1. MeOH adsorbed on chlorinated rutile TiO2(110), with 2.6 terminal Cl and 2.6 bridging Cl per nm², coverage 0.87 per nm², intact: r2SCAN+rVV10 deformation energy of the surface 0.34 eV, deformation energy of the adsorbate 0.09 eV, interaction energy of the deformed adsorbate and surface -1.94 eV, nonlocal dispersion term of the adsorption energy -0.28 eV, zero-point energy change on adsorption 0.06 eV, highest harmonic wavenumber of the adsorbate 3326 cm-1
2. Co(acac)2 adsorbed on α-Al$_2$O$_3$(0001), hydroxylated to 15.3 bridging OH per nm², coverage 0.73 per nm², intact: r2SCAN+rVV10 deformation energy of the surface 0.24 eV, deformation energy of the adsorbate 0.81 eV, interaction energy of the deformed adsorbate and surface -2.85 eV, nonlocal dispersion term of the adsorption energy -0.89 eV
3. adsorbed SiCl$_4$ on the O-terminated TiN(111) surface, where O fully occupies the next N layer and every third O carries one H, coverage 1.08 per nm², intact: r2SCAN+rVV10 (remark: an idealized termination) deformation energy of the surface 0.00 eV, deformation energy of the adsorbate 0.00 eV, interaction energy of the deformed adsorbate and surface -0.52 eV, nonlocal dispersion term of the adsorption energy -0.36 eV, zero-point energy change on adsorption 0.01 eV, highest harmonic wavenumber of the adsorbate 610 cm-1
4. HfCl$_4$ on unpassivated RuAl(110), coverage 1.00 per nm², intact: r2SCAN+rVV10 (remark: at best metastable, as a reacted form is lower in r2SCAN+rVV10) deformation energy of the surface 0.81 eV, deformation energy of the adsorbate 2.77 eV, interaction energy of the deformed adsorbate and surface -6.17 eV, nonlocal dispersion term of the adsorption energy -0.70 eV, zero-point energy change on adsorption 0.02 eV, highest harmonic wavenumber of the adsorbate 294 cm-1
5. CH3I adsorbed on α-cristobalite SiO2(101) with 4.9 single silanols per nm², coverage 0.61 per nm², intact: r2SCAN+rVV10 deformation energy of the surface 0.04 eV, deformation energy of the adsorbate 0.00 eV, interaction energy of the deformed adsorbate and surface -0.48 eV, nonlocal dispersion term of the adsorption energy -0.19 eV, zero-point energy change on adsorption 0.02 eV, highest harmonic wavenumber of the adsorbate 3201 cm-1
6. acetylacetone (enol) adsorbed on Si0.5Ge0.5(100)-(2×1), with one Cl on each dimer atom, coverage 0.82 per nm², intact: r2SCAN+rVV10 (remark: one random arrangement of the alloy) deformation energy of the surface 0.00 eV, deformation energy of the adsorbate 0.01 eV, interaction energy of the deformed adsorbate and surface -0.40 eV, nonlocal dispersion term of the adsorption energy -0.25 eV
7. EtCpH adsorbed on bare Cu(111), coverage 1.14 per nm², intact: r2SCAN+rVV10 deformation energy of the surface 0.11 eV, deformation energy of the adsorbate 0.23 eV, interaction energy of the deformed adsorbate and surface -1.41 eV, nonlocal dispersion term of the adsorption energy -0.63 eV
8. HCHO adsorbed on bare CoSi2(111), ending in a Si-Co-Si trilayer, coverage 0.91 per nm², intact: r2SCAN+rVV10 deformation energy of the surface 0.23 eV, deformation energy of the adsorbate 2.58 eV, interaction energy of the deformed adsorbate and surface -4.41 eV, nonlocal dispersion term of the adsorption energy -0.21 eV, zero-point energy change on adsorption 0.10 eV, highest harmonic wavenumber of the adsorbate 3106 cm-1
9. MoCl$_5$(ads) on bare monoclinic-phase HfO$_2$($\bar{1}$11), coverage 0.76 per nm², intact: r2SCAN+rVV10 (remark: at best metastable, as a reacted form is lower in r2SCAN+rVV10) deformation energy of the surface 2.14 eV, deformation energy of the adsorbate 1.76 eV, interaction energy of the deformed adsorbate and surface -7.49 eV, nonlocal dispersion term of the adsorption energy -0.69 eV, zero-point energy change on adsorption 0.03 eV, highest harmonic wavenumber of the adsorbate 429 cm-1
10. GaEt3 adsorbed on Ru(0001), with a quarter layer of O in hcp hollows (2×2), coverage 0.99 per nm², intact: r2SCAN+rVV10 (remark: at best metastable, as a reacted form is lower in r2SCAN+rVV10) deformation energy of the surface 0.07 eV, deformation energy of the adsorbate 0.34 eV, interaction energy of the deformed adsorbate and surface -2.47 eV, nonlocal dispersion term of the adsorption energy -0.89 eV
11. HBr on a fluorinated rutile SnO$_2$(110) slab with 4.7 terminal and 4.7 bridging F per square nanometre, coverage 0.78 per nm², intact: r2SCAN+rVV10 deformation energy of the surface 0.02 eV, deformation energy of the adsorbate 0.00 eV, interaction energy of the deformed adsorbate and surface -0.36 eV, nonlocal dispersion term of the adsorption energy -0.14 eV, zero-point energy change on adsorption 0.03 eV, highest harmonic wavenumber of the adsorbate 2511 cm-1
12. CF$_4$/Ge(100)-p(2×2), clean surface with buckled dimers, coverage 0.78 per nm², intact: r2SCAN+rVV10 deformation energy of the surface 0.00 eV, deformation energy of the adsorbate 0.00 eV, interaction energy of the deformed adsorbate and surface -0.22 eV, nonlocal dispersion term of the adsorption energy -0.17 eV, zero-point energy change on adsorption 0.01 eV, highest harmonic wavenumber of the adsorbate 1248 cm-1